Calculated properties

According to PBE, a (0 1 0)-oriented surface of monoclinic PbSiGe2 (Cm) (d_slab = 6.3 Å) has a mean distance to the closest neighbouring atom of 2.544 Å, a slab thickness between the outermost nuclei of 5.052 Å and a shortest interatomic contact of 2.333 Å. According to PBE, a (0 1 0)-oriented surface of orthorhombic ordered Hf0.5Ti0.5Si2 (Amm2) (d_slab = 5.4 Å) has a mean distance to the closest neighbouring atom of 2.517 Å, a slab thickness between the outermost nuclei of 3.867 Å and a shortest interatomic contact of 2.365 Å. According to PBE+D3(BJ), a sheet of TaSnSe2S2 (Pm) (1 layer) has a mean distance to the closest neighbouring atom of 2.533 Å, a thickness t measured between outermost atomic centres of 3.024 Å, an a of 3.603 Å and a b of 6.652 Å. According to PBE, a (0 1 0)-oriented surface of monoclinic ordered Zr0.5Ti0.5S2 (P21/m) (d_slab = 5.6 Å) has a mean distance to the closest neighbouring atom of 2.349 Å, a slab thickness between the outermost nuclei of 6.493 Å and a shortest interatomic contact of 2.214 Å. According to PBE, a (1 0 0)-oriented surface of orthorhombic CoNiSi (Pmn21) (d_slab = 7.4 Å) has a mean distance to the closest neighbouring atom of 2.300 Å, a slab thickness between the outermost nuclei of 5.688 Å and a shortest interatomic contact of 2.247 Å. According to PBEsol, a (0 0 1)-oriented surface of monoclinic TaGaAs (C2) (d_slab = 18.0 Å) has a mean distance to the closest neighbouring atom of 2.588 Å, a slab thickness between the outermost nuclei of 16.43 Å and a shortest interatomic contact of 2.535 Å. At the PBE+D3(BJ) level, a sheet of WMo3SeTe7 (Pm) (1 layer) shows a mean distance to the closest neighbouring atom of 2.704 Å, a thickness t measured between outermost atomic centres of 10.61 Å, an a of 3.429 Å and a b of 6.226 Å. According to PBE, a (0 1 0)-oriented surface of orthorhombic ordered TaW0.5Mo1.5 (Amm2) (d_slab = 4.6 Å) has a mean distance to the closest neighbouring atom of 2.611 Å, a slab thickness between the outermost nuclei of 2.346 Å and a shortest interatomic contact of 2.543 Å. According to PBEsol, a (0 0 1)-oriented surface of monoclinic FeCrSi2 (P21) (d_slab = 4.5 Å) has a mean distance to the closest neighbouring atom of 2.282 Å, a slab thickness between the outermost nuclei of 2.881 Å and a shortest interatomic contact of 2.258 Å. At the r2SCAN level, a (1 1 0)-oriented surface of orthorhombic PdNiSi2 (Pmm2) (d_slab = 9.1 Å) shows a mean distance to the closest neighbouring atom of 2.342 Å, a slab thickness between the outermost nuclei of 6.954 Å and a shortest interatomic contact of 2.273 Å. At the PBEsol level, a (0 1 0)-oriented surface of monoclinic CdHg4ZnSe6 (Cm) (d_slab = 6.4 Å) shows a mean distance to the closest neighbouring atom of 2.536 Å, a slab thickness between the outermost nuclei of 4.680 Å and a shortest interatomic contact of 2.448 Å. At the PBE level, a (0 0 1)-oriented surface of rock salt yttrium arsenide (d_slab = 14.6 Å) shows a mean distance to the closest neighbouring atom of 2.875 Å, a slab thickness between the outermost nuclei of 11.80 Å and a shortest interatomic contact of 2.819 Å. According to PBEsol, a (100)-oriented film of ordered Ta0.5Nb0.5 (thickness ≈ 10 Å, indexed as {100} in the underlying cubic cell, Hf substituted for the outermost Nb) has a mean distance to the closest neighbouring atom of 2.778 Å, a thickness t measured between outermost atomic centres of 8.236 Å and a nearest-neighbor distance between a substituted site and the rest of the film of 2.848 Å. At the PBE level, a (0 1 0)-oriented surface of monoclinic ordered In0.75Al0.25P (Cm) (d_slab = 10.3 Å) shows a mean distance to the closest neighbouring atom of 2.463 Å, a slab thickness between the outermost nuclei of 8.876 Å and a shortest interatomic contact of 2.341 Å. At the PBE level, a (1 0 0)-oriented surface of monoclinic ordered W0.5Mo0.5Si2 (C2/m) (d_slab = 11.8 Å) shows a mean distance to the closest neighbouring atom of 2.566 Å, a slab thickness between the outermost nuclei of 10.31 Å and a shortest interatomic contact of 2.528 Å. At the PBE level, a (111)-oriented film of Cu (copper) (roughly 8 Å in thickness, outermost Cu sites occupied by Al) shows a mean distance to the closest neighbouring atom of 2.568 Å, a thickness t measured between outermost atomic centres of 6.524 Å and a nearest-neighbor distance between a substituted site and the rest of the film of 2.642 Å.